formula, space group, system, method, remark, result
diamond-cubic Ge, Fd-3m, "N on Ge's site next to Sn on Ge's site, at the measured lattice, charge +1, C3v symmetry, local vibrational mode: the highest of 2", r2SCAN meta-GGA, -, harmonic ¹⁴N → ¹⁵N isotope shift for the defect N atom -13.0 cm⁻¹
B1 magnesium monoxide, -, "pair made of boron at the magnesium position and gallium at the magnesium position, charge +2, Cs symmetry, local vibrational mode: the 3rd highest of 4, mostly of atoms other than the defect's B", r2SCAN meta-GGA, "its lab check passed, but had no case like this", change in harmonic wavenumber when the defect's boron-11 atom is replaced by boron-10 2.2 cm⁻¹
zinc-blende AlAs, F-43m, "O on As's site, charge +1, C3v symmetry, local vibrational mode: the 5th highest of 5, 2-fold degenerate, in a phonon gap", r2SCAN meta-GGA, "its lab check passed, but had no case like this; the structure may be metastable in r2SCAN", harmonic wavenumber shift Δν on substituting ¹⁸O for ¹⁶O at the defect's oxygen site -1.9 cm⁻¹
2H-tungsten(IV) selenide, P63/mmc, "pair made of chlorine at the selenium position and an interstitial hydrogen atom, 2H polytype, at the measured lattice, charge -1, Cs symmetry, local vibrational mode: the 3rd highest of 3", r2SCAN meta-GGA, -, Δω_harm (H→D at the defect) -236.3 cm⁻¹; harmonic H/D frequency ratio with the defect's H replaced by D 1.404
baddeleyite (zirconium(IV) oxide), -, "pair made of germanium at the zirconium position and silicon at the zirconium position, charge 0, C1 symmetry, local vibrational mode: the highest of 2, mainly a stretch of O-Si", r2SCAN meta-GGA, "its lab check passed, but had no case like this", Δω_harm (²⁸Si→³⁰Si at defect Si) -5.9 cm⁻¹; harmonic isotopic shift on replacing ¹⁶O with ¹⁸O at a site 1.64 Å from the defect's Si -36.2 cm⁻¹
zinc-blende GaP, F-43m, "S on P's site next to interstitial H, charge 0, C3v symmetry, local vibrational mode: the 3rd highest of 3 found about its light atoms, 2-fold degenerate, in a phonon gap", r2SCAN meta-GGA, "its lab check passed, but had no case like this", vibrational isotope shift Δν in the harmonic approximation with the defect's S changed from ³²S to ³⁴S -6.8 cm⁻¹
A-type lanthanum sesquioxide, -, "silicon at the lanthanum position, charge +1, nearly C3v symmetry, local vibrational mode: the 3rd highest of 3, mainly a stretch of O-Si", r2SCAN meta-GGA, "its lab check passed, but had no case like this", Δω_harm (²⁸Si→³⁰Si at defect Si) -9.6 cm⁻¹
wurtzite GaN, P63mc, "Sc on Ga's site next to Si on Ga's site, charge +1, C1 symmetry, local vibrational mode: the 2nd highest of 7, mainly a stretch of N-Si", r2SCAN meta-GGA, -, Δω_harm (²⁸Si→³⁰Si at defect Si) -5.5 cm⁻¹; harmonic ¹⁴N → ¹⁵N isotope shift for an N atom 1.77 Å from the defect Si atom -13.5 cm⁻¹
hafnium zirconate, Pc, "pair made of carbon at the oxygen position and strontium at the hafnium position, polar orthorhombic phase, Hf and Zr in alternate (001) planes, charge 0, at a 3-fold site of O, C1 symmetry, local vibrational mode: the only one", r2SCAN meta-GGA, "its lab check passed, but had no case like this; the structure may be metastable in r2SCAN", harmonic vibrational frequency shift on substituting ¹³C for the defect's ¹²C -29.1 cm⁻¹
zinc-blende SiGe, F-43m, "pair made of an interstitial oxygen atom and an interstitial oxygen atom, an ordered alloy, charge 0, Cs symmetry, local vibrational mode: the 5th highest of 7, mostly of atoms other than the defect's O and O", r2SCAN meta-GGA, -, harmonic isotopic frequency shift on replacing ¹⁶O with ¹⁸O at both O sites of the defect -0.6 cm⁻¹; change in harmonic wavenumber when one silicon-28 atom 1.61 Å from the defect's oxygen is replaced by silicon-30 -11.8 cm⁻¹
ferroelectric orthorhombic hafnium(IV) oxide, -, "pair made of zirconium at the hafnium position and an interstitial hydrogen atom, charge +1, C1 symmetry, local vibrational mode: the highest of 3, mainly a stretch of O-H", r2SCAN meta-GGA, -, Δω_harm (H→D at the defect) -973.3 cm⁻¹; harmonic H/D frequency ratio with the defect's H replaced by D 1.375; harmonic isotopic shift on replacing ¹⁶O with ¹⁸O at a site 0.97 Å from the defect's H -11.1 cm⁻¹
C-type yttrium sesquioxide, -, "pair made of hafnium at the yttrium position and silicon at the yttrium position, charge 0, C1 symmetry, local vibrational mode: the 2nd highest of 3, mainly a stretch of O-Si", r2SCAN meta-GGA, "its lab check passed, but had no case like this", Δω_harm (²⁸Si→³⁰Si at defect Si) -8.9 cm⁻¹; harmonic isotopic shift on replacing ¹⁶O with ¹⁸O at a site 1.70 Å from the defect's Si -21.7 cm⁻¹
4H-carborundum, P63mc, "pair made of scandium at the silicon position and an interstitial oxygen atom, 4H polytype, charge +1, C1 but nearly Cs symmetry, local vibrational mode: the highest of 2, mainly a stretch of C-O", r2SCAN meta-GGA, the ground state's spin is unsure, harmonic wavenumber shift Δν on substituting ¹⁸O for ¹⁶O at the defect's oxygen site -28.9 cm⁻¹; ¹²C→¹³C isotope shift of the harmonic frequency for one C atom 1.37 Å from the defect's O -25.1 cm⁻¹
molybdenite (moly disulfide), P63/mmc, "pair made of nitrogen at the sulfur position and niobium at the molybdenum position, 2H polytype, at the measured lattice, charge -1, Cs symmetry, local vibrational mode: the highest of 4", r2SCAN meta-GGA, -, harmonic ¹⁴N → ¹⁵N isotope shift for the defect N atom -17.5 cm⁻¹
wurtzite ZnO, P63mc, "S on O's site, charge 0, C3v symmetry, local vibrational mode: the 2nd highest of 2, mainly a stretch of Zn-S, in a phonon gap", r2SCAN meta-GGA, "its lab check passed, but had no case like this", vibrational isotope shift Δν in the harmonic approximation with the defect's S changed from ³²S to ³⁴S -6.9 cm⁻¹
ZB gallium monoarsenide, -, "pair made of carbon at the arsenic position and a vacancy on the arsenic sublattice, charge +2, Cs symmetry, local vibrational mode: the 2nd highest of 3", r2SCAN meta-GGA, -, harmonic vibrational frequency shift on substituting ¹³C for the defect's ¹²C -21.1 cm⁻¹